Calculated properties

With r2SCAN, we obtain for GaCo3Ge2 (P6/mmm, No. 191) a lattice parameter a of 4.955 Å and a cell parameter along the c axis of 3.831 Å.